a mean-field microkinetic model on optB88-vdW//rev-vdW-DF2 (worse than guessing on published processes) gives thermal ALD of RuAl on Al-terminated RuAl(100) from Ru(acac)2(CO)2, then AlH(CH3)2 (doses: 10 Pa for 2 s then 100 Pa for 10 s, with 5 s purges, acac: acetylacetonate) (remark: this model missed its lab check; the precursor already loosens a ligand as it lands; the model has no sink for the precursor's carbon, so any that stays limits growth; some by-products' volatility is assumed; the cycles deposit an excess of the co-reactant's metal, with solid Al2O3 favoured; the co-reactant alone keeps depositing its own metal) a net Al growth per cycle (300 °C) of 4.9 atoms/nm².

rev-vdW-DF2//r2SCAN+rVV10 predicts that the reaction CoCp(CO)2 → Co(C5H5)(CO)* + CO* (dissociative adsorption) on adsorbate-free Ta(110) (1.23 nm² supercell) (remark: r2SCAN+rVV10 missed its lab check on barriers; a structure isn't fully relaxed) has an activation barrier (from the adsorbed state) of 0.37 eV and a transition-state energy (relative to the separated reactants) of -5.41 eV.

DFT-r2SCAN gives the O-B pair (O_As–B_Ga) in cubic gallium(III) arsenide (charge -1, Cs symmetry, local vibrational mode: the 2nd highest of 4) an isotope shift of the harmonic wavenumber (¹⁰B in place of ¹¹B at the defect's B) of 24.3 cm-1 and an isotope shift of the harmonic wavenumber (¹⁸O in place of ¹⁶O at the defect's O) of -1.0 cm-1.

DFT-r2SCAN gives an O atom (bonded to 2 In and 2 Zn at 1.99 to 2.27 Å) in amorphous In-Zn mixed oxide with a molar In-to-Zn ratio of 1:3 (quenched sample no. 6, free of defects) (remark: such values missed their lab check; a learned potential made the glass) a quadrupole coupling C_Q of ¹⁷O of 2.43 MHz and a field-gradient asymmetry η of 0.37.

r2SCAN+rVV10 gives polar orthorhombic (Pca21) Hf0.5Zr0.5O2 with Al on 12.5% of the cation sites and compensating vacancies on 3.12% of the O sites (clamped to the polar phase's (111) plane at 0% biaxial strain, in its own lowest orientation, one quasi-random Hf14Zr14Al4O62 cell) (remark: not checked against measurements; the best-oriented polar phase is strongly distorted) a shortest edge of the pseudocubic cell of 4.989 Å, a middle edge of the pseudocubic cell of 5.038 Å and a longest edge of the pseudocubic cell of 5.227 Å.

RPBE on PBEsol geometries gives Cr solute substituting for Mo at the 71° mixed dislocation with Burgers vector 1/2⟨111⟩ in Mo (molybdenum) (space group No. 229) (b = 1/2⟨111⟩, line direction ⟨111⟩, slip plane (110), defect spacing of 8.1 Å along the line) (remark: the same calculation in r2SCAN missed its lab check in other metals) a binding energy to the dislocation (positive if they attract) of 0.65 eV.

ωB97X-D3(BJ) gives an intermediate minimum on the potential energy surface for the gas-phase ligand exchange CoCl2 + AlI3 → CoClI + AlClI2 (quartet, with both the old and the new bonds) an entropy at 298 K and 1 bar relative to the separated reactants of -155.0 J/(mol K), a Co-I distance (additional bond between the two reactants) of 2.69 Å, a Co-I Mayer bond order (additional bond between the two reactants) of 0.55, a total Hirshfeld charge on the first reactant's atoms of -0.14 e and a net spin population on the first reactant's atoms of 2.84.

HSE06 on r2SCAN geometries predicts that an O atom (bonded to 2 In and 2 Ga at 1.98 to 2.24 Å) in amorphous In-Ga mixed oxide with a molar In-to-Ga ratio of 3:1 (quenched sample no. 7, free of defects) (remark: such values missed their lab check; a learned potential made the glass) has a quadrupole coupling C_Q of ¹⁷O of -2.65 MHz.

harmonic transition-state theory on r2SCAN+rVV10//rev-vdW-DF2 gives the step from cyclo[C(CHCH3)CHCHCHCH]* and O* (initial state) to cyclo[C(CHCH2)CHCHCHCH]* and OH* (final state) on the Rh(100) facet (remark: the same calculation in rev-vdW-DF2 missed its lab check on barriers; a lower path, on which other bonds change too, may exist) a log10 of the forward rate constant in s⁻¹ (200 °C, per site at unit coverages) of 1.8, a log10 of the forward rate constant in s⁻¹ (300 °C, per site at unit coverages) of 3.6, a log10 of the forward rate constant in s⁻¹ (400 °C, per site at unit coverages) of 4.9 and a log10 of the backward rate constant in s⁻¹ (300 °C, per site at unit coverages) of 0.6.

ωB97M-V//ωB97X-D3(BJ) gives the reactant adduct of the vapor-phase abstraction step Al(C2H5)3 + NH2 → Al(CH3CH)(C2H5)2 + NH3 (doublet state) (remark: not checked against measurements) an enthalpy at 298 K relative to the separated reactants of -165.7 kJ/mol.

r2SCAN+rVV10 gives Zn-doped CaTiO3 perovskite (1 Zn replacing Ca per 8 f.u.) (relaxed cell with no stress, space-group Pm) (remark: not checked against measurements) an effective coordination number of Zn of 3.5, a largest displacement of Zn from its ideal site of 0.61 Å, a mean bond length of Ti of 1.943 Å, a shortest bond of Ti of 1.842 Å, an effective coordination number of Ti of 5.7 and a largest displacement of Ti from its ideal site of 0.17 Å.

DFT-r2SCAN gives wurtzite Zn0.67Mg0.33O with 4.17% of the anions replaced by Se (fully relaxed, single Zn32Mg16O46Se2 SQS) (remark: not checked against measurements) a static permittivity perpendicular to c (at fixed strain) of 7.67 and a static permittivity along c (at fixed strain) of 8.85.